First-principles data

HSE06 gives Ca2O(OH)2 (space group No. 166) a theoretical Eg of 5.89 eV.
HSE06 gives AgSnSeI (space group No. 156) a theoretical Eg of 1.49 eV.
r2SCAN predicts that KBiW2O8 (potassium bismuth double tungstate) (space group No. 5) has a theoretical Eg of 3.04 eV.
HSE06 gives K5AuP2 (space group No. 194) a theoretical Eg of 1.23 eV.
HSE06 predicts that Pb2SnGeTe4 (space group No. 65) has a theoretical Eg of 0.64 eV.
HSE06 predicts that K2YScO4 (space group No. 12) has a theoretical Eg of 5.40 eV.
HSE06 gives TlAlO2 (space group No. 122) a theoretical Eg of 3.65 eV.
HSE06 predicts that NbTcO6 (space group No. 146) has a theoretical Eg of 2.69 eV.
GW (G₀W₀@r2SCAN) predicts that CsNaZrO3 (space group I4mm) has a theoretical Eg of 5.85 eV.
r2SCAN gives InTiNbO6 (space group No. 77) a theoretical Eg of 2.73 eV.
HSE06 predicts that CsHgCl3 (space group No. 140) has a theoretical Eg of 1.35 eV.
DD-r2SCANH with spin-orbit coupling predicts that CsK4LiSb2 (space group No. 194) has a theoretical Eg of 1.60 eV.